Within HSE06, WOF4 (space group C2/c) is found to have a calculated VBM–CBM gap of 6.24 eV. Within LDA, TiTaO₄ (space group C2/m) is found to have a N(E) within ~0.4 eV of EF of 0.443 states/eV per atom, an electron spin polarization in an energy window around EF of 0.27 % and a largest atomic spin magnetic moment of 0.299 Bohr magnetons.